Simulation summary

Q: What does r2SCAN+rVV10 give for the reaction O-H* + Ti(NMe2)4 → O-Ti(NMe2)3* + HNMe2 (first ligand exchange) on Si(111), with one OH on each top Si atom (1.15 nm² cell) (remark: not checked against measurements)?
A: The adsorption energy prior to reaction (negative values indicate binding) is -0.84 eV, the ΔE_rxn (separated reactants → separated products) is -1.37 eV, the net energy change from isolated reactants to isolated products at the most favorable site examined is -1.46 eV, the reaction energy ΔE from non-interacting reactants to adsorbed products, desorption not included is -1.94 eV and the desorption energy of the gas-phase product is 0.57 eV.

Task: estimate the ωB97M-V//r2SCAN+rVV10 result for the reaction Ge-H* + ZrCp(NMe2)3 → Ge-NMe2* + ZrH(C5H5)(NMe2)2 (ligand's swap with surface hydrogen) on H-saturated Ge(100)-(2×1) dimer surface, one H per dimer atom (1.28 nm² slab cell) (remark: not checked against measurements).
Answer: adsorption energy prior to reaction, negative for binding -0.78 eV, ΔE_rxn from the separated reactants to the separated products 0.65 eV, product-complex energy relative to the separated reactants (products adsorbed, not yet desorbed) -0.04 eV and desorption energy of the gaseous product 0.69 eV

Task: estimate the rev-vdW-DF2//r2SCAN+rVV10 result for the reaction PH3(g) → PH2* + H* (dissociative adsorption) at two neighbouring top atoms (bare C and bare C) on otherwise H-covered diamond(111) (0.88 nm² cell) (remark: not checked against measurements; a structure isn't fully relaxed; its electronic state is in doubt).
Answer: adsorption energy prior to reaction, negative for binding -0.28 eV and reaction energy relative to the separated reactants -3.46 eV

Q: What does HSE06-D3(BJ)//r2SCAN+rVV10 with a ωB97M-V cluster correction give for the etch step (*O)3SiF + ClF3(g) → (*O)2SiF2 + *OClF2 (ClF3 breaking the Si-O back bond) on amorphous SiO2 with an areal fluorine density of 4.1 atoms/nm² (Si center, neighbors before reaction F (1.56 Å), O (1.61 Å), O (1.62 Å) and O (1.64 Å), scission of the 1.64 Å bond, 1.45 nm² cell) (remark: not checked against measurements; one patch of a glass that a learned potential made; one site of one small amorphous model; the surface is metastable, as it has a lower form)?
A: The pre-reaction adsorption energy (negative = favorable) is -0.38 eV and the reaction energy from separated reactants to product is -1.16 eV.

Q: What does rev-vdW-DF2//r2SCAN+rVV10 give for the reaction Ta-N-H* + Si2Cl6 → Ta-N-Si(SiCl3)Cl2* + HCl (next cycle's ligand exchange; following N-H* + TaCl5 → N-TaCl4* + HCl and then N-TaCl4* + NH3 → N-TaCl3(NH2)* + HCl and then N-TaCl3(NH2)* + NH3 → N-TaCl2(NH2)2* + HCl and then N-TaCl2(NH2)2* + NH3 → N-TaCl(NH2)3* + HCl and then N-TaCl(NH2)3* + NH3 → N-Ta(NH2)4* + HCl; the grafted Ta is bonded to one NH of the surface; SiCl3 = trichlorosilyl) on β-Si3N4(0001) terminated with 6.0 NH2 and 6.0 NH groups per nm² (periodic cell with a 1.50 nm² cross section) (remark: not checked against measurements)?
A: The adsorption energy prior to reaction (negative values indicate binding) is -1.47 eV.

Task: estimate the r2SCAN+rVV10 result for the etch step (*Si)GeH3 + H(g) → *Si• + GeH4(g) (H• breaking the last Ge-Si back bond, from the Ge side; once the site has reacted with 2 H2) on (100) surface of Si0.5Ge0.5 in the 2×1 reconstruction with one H at each end of every dimer (before the step the site Ge has bonds of 1.53, 1.53 and 1.54 (to H) and 2.40 Å (to Si), of which the 2.40 Å one breaks, 1.22 nm² slab cell) (remark: not checked against measurements; one random arrangement of the alloy).
Answer: pre-reaction adsorption energy (negative = favorable) -0.09 eV

Task: estimate the ωB97M-V//r2SCAN+rVV10 result for the reaction O-H* + Ta(NMe2)5 → O-Ta(NMe2)4* + HNMe2 (first ligand exchange) on monoclinic HfO2(001) with a bridging hydroxyl coverage of 7.6 OH/nm² (1.06 nm² slab cell) (remark: not checked against measurements).
Answer: adsorption energy prior to reaction, negative for binding -1.34 eV, ΔE_rxn from the separated reactants to the separated products -1.19 eV, reaction energy for the lowest-energy site found, between separated reactants and separated products -1.98 eV, product-complex energy relative to the separated reactants (products adsorbed, not yet desorbed) -1.42 eV and desorption energy of the gaseous product 0.23 eV

Q: What does RPBE//r2SCAN+rVV10 give for the reaction ZrCl4 → ZrCl3* + Cl* (dissociative adsorption) on adsorbate-free anatase TiO2(101) (periodic cell with a 1.16 nm² cross section) (remark: not checked against measurements)?
A: The adsorption energy prior to reaction (negative values indicate binding) is -0.22 eV, the reaction energy relative to the separated reactants is -0.02 eV and the ΔE_r (separated reactants → product) at the best site found is 0.09 eV.

Q: What does HSE06-D3(BJ)//r2SCAN+rVV10 give for the reaction OH* + H2O2 → OOH* + H2O (surface group's replacement) on hydroxylated α-Al2O3(0001) surface with 15.3 nm⁻² of bridging OH (periodic cell with a 1.37 nm² cross section) (remark: not checked against measurements)?
A: The adsorption energy prior to reaction (negative values indicate binding) is -0.76 eV and the net energy change from isolated reactants to isolated products at the most favorable site examined is -0.29 eV.

Task: estimate the HSE06-D3(BJ)//r2SCAN+rVV10 result for the etch step CCl4(g) → CCl3 (on 2 Mg) + Cl (on 2 Mg), where the CCl3 is held only through its Cl, with no bond from its C to the surface (CCl4 breaking its C-Cl bond) on bare (100)-oriented MgO substrate (periodic slab with a lateral area of 1.41 nm²) (remark: not checked against measurements).
Answer: pre-reaction adsorption energy (negative = favorable) -0.69 eV